Simulation summary

formula; symmetry; functional; result; experimental value
Li₃Pa₃Se₈; R-3m; r2SCAN+rVV10; "mean Bader basin volume (Li) 4.1 Å³; mean Bader basin volume (Pa) 20.8 Å³; mean Bader basin volume (Se) 38.3 Å³"; -
BaEu₂I₆; P-31m; r2SCAN+rVV10; energy of formation -1.88 eV per atom; -
ZrPdZn; P-62m; DFT (r2SCAN); "electrons per atom (filled shells, Zr 4d) 3.2; band centre from the Fermi level (filled shells, Zr 4d) -2.23 eV; electrons per atom (filled shells, Pd 4d) 9.3; band centre from the Fermi level (filled shells, Pd 4d) -3.89 eV; electrons per atom (filled shells, Zn 3d) 9.9; band centre from the Fermi level (filled shells, Zn 3d) -7.25 eV"; -
La₂YMgFe; P4/mmm; DFT (r2SCAN); "electrons per atom (filled shells, Fe 3d) 7.0; band centre from the Fermi level (filled shells, Fe 3d) -1.53 eV"; -
NbPdGa; P6₃/mmc; DFT (r2SCAN); "mean Bader charge (Nb) 1.00 e; mean Bader charge (Pd) -0.97 e; mean Bader charge (Ga) -0.03 e"; -
AuGaSe₂; I-42m; hybrid DFT (HSE06); theoretical band gap 2.18 eV; -
Cs2MgCd2Te4; C2/m; r2SCAN+rVV10; "hole mass (at 17° from c) 0.43 m_e; hole mass (at 17° from the normal to the bc plane) 1.5 m_e; hole mass (along b) 8.1 m_e"; -
Na₆TiCl₈; R-3m; r2SCAN+U; theoretical band gap 2.28 eV; -
Ni(ClO₄)₂; R-3; r2SCAN+rVV10; mean electron mass 30.00 electron masses; -
C₁₀H₁₂Cl₂CuN₄O₂; P-1; r2SCAN+rVV10; "electron mass (at 17° from a) 12 m_e; electron mass (at 18° from b) 14 m_e; electron mass (at 19° from the normal to the ab plane) 22 m_e"; -
C₁₆H₃₀N₂O₄; C2; r2SCAN+rVV10; bulk modulus 11 GPa; -
Li₄Ba₃Si₂N₆; C2/m; DFT (r2SCAN); "electrons per atom (filled shells, Ba 5p) 5.9; band centre from the valence band top (filled shells, Ba 5p) -12.42 eV; electrons per atom (filled shells, Si 3p) 1.2; band centre from the valence band top (filled shells, Si 3p) -3.68 eV; electrons per atom (filled shells, N 2p) 4.7; band centre from the valence band top (filled shells, N 2p) -1.98 eV"; -
Zr₅Au₄In; P4/mmm; DFT (r2SCAN); "magnetisation 0.001 T; spin polarisation at Fermi level -4 %"; -
ordered Rb₀.₅K₀.₅SnBi; P3m1; r2SCAN+rVV10; "electrons per atom (filled shells, Rb 4p) 6.0; band centre from the valence band top (filled shells, Rb 4p) -12.65 eV; electrons per atom (filled shells, K 3p) 6.0; band centre from the valence band top (filled shells, K 3p) -15.29 eV; electrons per atom (filled shells, Sn 5s) 1.7; band centre from the valence band top (filled shells, Sn 5s) -6.87 eV"; -
LaAu₄Ge₂; Cmmm; DFT (r2SCAN); resistivity times mean free path along worst axis 16.7 ×10⁻¹⁶ Ω m²; -
ordered Rb₀.₅Li₀.₅MnBr₃; C2/c; r2SCAN+U+rVV10; net moment 0.00 μB per atom; -
Mn₄Au₂CN; P-3m1; DFT (r2SCAN); "log moment slope with log volume 0.69; hydrostatic bulk modulus 133 GPa"; -
Mg₈Pd₂Au; Immm; DFT (r2SCAN); states at the Fermi level 0.33 per eV per atom; -
RaSrCo2O6; Amm2; r2SCAN+U; electron mass (along a) 7.0 m_e; -
wollastonite (CaSiO3); P-1; DFT (r2SCAN); "bulk over shear modulus 2.02; longitudinal sound speed 7.65 km/s; transverse sound speed 4.18 km/s; mean sound speed 4.66 km/s; Debye temperature 586 K; minimum lattice thermal conductivity 1.6 W/(m K)"; longitudinal speed of sound = 7.48 km/s (wollastonite), transverse speed of sound = 4.26 km/s (wollastonite), Debye temperature = 594 K (wollastonite, from elastic constants)
BaAgF₆; P-1; DFT (r2SCAN); "hole mass (at 9° from [011]) 14 m_e; hole mass (at 25° from a) 25 m_e"; -
ordered Cs₃AuI₁.₅Cl₀.₅; C2/m; r2SCAN+rVV10; "electrons per atom (filled shells, Cs 5p) 6.0; band centre from the valence band top (filled shells, Cs 5p) -7.29 eV; electrons per atom (filled shells, Au 5d) 10; band centre from the valence band top (filled shells, Au 5d) -1.07 eV; electrons per atom (filled shells, I 5p) 5.7; band centre from the valence band top (filled shells, I 5p) -0.78 eV"; -
Mg₇Ag; Fm-3m; DFT (r2SCAN); "colour CIELAB (L*) 95; colour CIELAB (a*) 0.00; colour CIELAB (b*) -1; colour CIELAB (C*) 1"; -
Ti₂MoGe; P4/mmm; DFT (r2SCAN); states at the Fermi level 0.48 per eV per atom; -
Sr₃Al₂TiO₈; P-3m1; r2SCAN with spin–orbit coupling; "valence spin splitting 0.00 meV; valence spin splitting coefficient α 0.00 eV Å; conduction spin splitting 0.00 meV; conduction spin splitting coefficient α 0.00 eV Å"; -
LaMg₂Ru; Cmcm; DFT (r2SCAN); energy of formation -0.18 eV per atom; -
ScRhAuZn; F-43m; DFT (r2SCAN); states at Fermi level with spin-orbit coupling 0.57 per eV per atom; -
AuNb₂S₄; P3m1; r2SCAN+rVV10; "unscreened plasma energy of free electrons 2.42 eV; least unscreened plasma energy over polarisations 0.46 eV; lowest plasmon 0.81 eV; width of clear window above plasmon 0.37 eV; sunlight absorbed by an opaque piece 64 %; daylight through a 10 nm film 42 %"; -
SrYCoO₄; C2; r2SCAN+U; energy of formation -2.72 eV per atom; -
Sb₁₀Se₃; R-3m; r2SCAN+rVV10; energy of formation -0.09 eV per atom; -
Cs₂RbSb₂Br₉; P-3m1; r2SCAN+rVV10; volume 36.3 Å³ per atom; -
K₂TlSeS; P2₁/m; r2SCAN+rVV10; states at the Fermi level 0.10 per eV per atom; -